Formula & Space group & Method & Mean atomic volume [Å³/atom] \\
\hline
VCr$_2$P & I-4 & DFT-PBE & 12.1 \\